Formula	Symmetry	System	Theory	Surface energy γ [J/m^2]
K2AgVSe4	Fddd	(100) surface, 7.3 Å film	r2SCAN	0.7